Simulation summary

| compound | space group | system | theory | result |
|---|---|---|---|---|
| BeAs$_2$ (11$\bar{1}$) | C2/c | - | DFT-r2SCAN | ionization energy 4.92 eV |
| IrV$_3$O$_9$ | C2/c | - | Boltzmann equation in the hybrid HSE06 | share of the lattice thermal conductivity that is tunnelling between modes at 300 K by the Boltzmann equation in HSE06 40.12 %; ratio of the lattice thermal conductivity in HSE06 at 300 K in the best direction to that in the worst 1.3; lattice thermal conductivity in HSE06 at 300 K in the worst direction 1.43 W/(m K); mean width of the phonons, as a share of their frequency, in HSE06 at 300 K 5.7 %; mean lattice thermal conductivity at 300 K by the Boltzmann equation in HSE06 1.62 W/(m K) |
| phenakite (beryllium silicate) | - | temperature: 300 | DFT-r2SCAN | lattice thermal conductivity along c at 300 K by the Boltzmann equation in r2SCAN 85.03 W/(m K); ratio of the lattice thermal conductivity to the linear expansion at 300 K in r2SCAN 20.39 MW/m |
| GdLu$_3$O$_6$ | Ia$\bar{3}$ | - | DFT-r2SCAN | formation energy -3.82 eV/atom |